{"compound": "a-InGaZnO4 cooled at a rate of 3 × 10¹² K/s", "system": "O atom (neighbours Zn at 2.03 Å (which has 4 O), In at 2.14 Å (5 O), In at 2.16 Å (5 O), In at 2.20 Å (6 O)), defect-free, melt-quenched sample 2, broadened by 1 eV, energy scale aligned to the experimental peak of ZnO", "method": "r2SCAN with a full core hole", "remark": "not checked against measurements; a learned potential made the glass", "cross section at the 1st of 3 maxima in the O K-edge NEXAFS spectrum [Mb]": 1.07, "σ_abs at O K-edge peak 2 of 3 [Mb]": 0.80, "absolute height of the 3rd of 3 oxygen K-edge absorption peaks [Mb]": 0.37}